Computed values

r2SCAN predicts that Be2Si2SbAs3 in C2 has an electronic part of the relative permittivity at the r²SCAN level of 10.49. r2SCAN gives chalcopyrite MgSiSb2 an electronic part of the relative permittivity at the r²SCAN level of 10.92. r2SCAN gives ZnAu3O4 (zinc gold oxide) in R-3m an electronic part of the relative permittivity at the r²SCAN level of 5.19. r2SCAN predicts that Zr2O(AsO4)2 in C2/m has an electronic part of the relative permittivity at the r²SCAN level of 3.52. r2SCAN gives K5LaBi4Te10 in C2/m an electronic part of the relative permittivity at the r²SCAN level of 8.82. r2SCAN predicts that CdGa2GeN4 in I-42m has an electronic part of the relative permittivity at the r²SCAN level of 6.01. r2SCAN predicts that Ga2ZnGeP4 in I-42m has an electronic part of the relative permittivity at the r²SCAN level of 9.92. r2SCAN predicts that MgSnI4 (magnesium tin iodide) in P21/m has an electronic part of the relative permittivity at the r²SCAN level of 4.77. r2SCAN gives Na2HfO3 (sodium hafnium oxide) in C2/m an electronic part of the relative permittivity at the r²SCAN level of 3.26. r2SCAN predicts that Ga3F8 in C2/c has an electronic part of the relative permittivity at the r²SCAN level of 2.47. r2SCAN gives rhombohedral GeSe an electronic part of the relative permittivity at the r²SCAN level of 24.94. r2SCAN predicts that SrAl2ThO6 in P4/mmm has an electronic part of the relative permittivity at the r²SCAN level of 4.08.